First-principles data

[DFT-LDA] ScGe2SbTe5 (P3m1), As substituting for Te (next to 3 Ge and 3 Sc), 1 in 20: calculated largest spacing between adjacent energy levels near the Fermi level = 0.365 eV, calculated HOMO-LUMO gap = 0.000 eV
[r²SCAN+rVV10] ReMoSe₄ (C2/m): near-Fermi-level density of states (DOS, window half-width ≈ 0.4 eV) = 0.394 states/eV per atom
[DFT (PBE)] (11-20)-oriented ordered Hg₀.₆Zn₀.₄Se₀.₄Te₀.₆ surface (R3m), d_slab = 6.7 Å: ionization energy = 5.25 eV
[DFT (PBEsol)] (110)-oriented rock salt MgS surface, d_slab = 9.2 Å: ionization energy = 4.96 eV